crystal & symmetry & system & method & remark & result \\
\hline
Ru & P63/mmc & cleavage through a sheet of W on Ru sites in the (0001) plane, 3.95 W per nm² or 1 per 4 primitive cells of the plane, neutral cell, cut between atomic planes 2.13 Å apart, with W in the crystal before cleaving & DFT-r2SCAN & - & Bader charge on W 0.92 e; shortest W-Ru interatomic distance 2.667 Å; expansion perpendicular to the sheet 0.00 Å \\
pristine W(110) & - & surface W atom (bonded to H and 10 W, and to 2 C of the adsorbate; 0.1 Å above the adsorbate-free surface's top heavy atom) beside intact adsorbed butanal, surface coverage 0.88 nm⁻² & r2SCAN on r2SCAN+rVV10 geometries & - & ground-state QTAIM charge of W 0.22 e; W Bader charge (core-hole state, incl. hole charge) -0.34 e \\
interstitial W atom in normal-density a-SiO$_{2}$ generated by bond switching & - & for q = +2, averaged over cells with only the lowest-energy site of each counted & DFT-r2SCAN & the glass is a bond-switching model & Bader charge of W 1.50 e; total spin moment M$_{tot}$ 4 Bohr magnetons \\
germanium (100) surface (2×1) whose dimers each carry one hydrogen atom and one SH group, with all the groups on the same side of the row & - & W atom (in F5W; bonded to 5 F, and to S of the surface) of the adsorbed product of the step S-H* + WF6 → S-WF5* + HF, surface coverage 0.78 nm⁻² & r2SCAN on r2SCAN+rVV10 geometries & the product may have lower forms & ground-state QTAIM charge of W 3.10 e \\